## Ir9(NH3)2(AsS)9 (P2_1, no. 4)
rev-vdW-DF2 results
calculated band gap of the free-standing monolayer: 0.45 eV

## Ba3Ge2Bi3(OH)3 (C2/m)
r2SCAN+rVV10 results
calculated band gap of the free-standing monolayer: 0.07 eV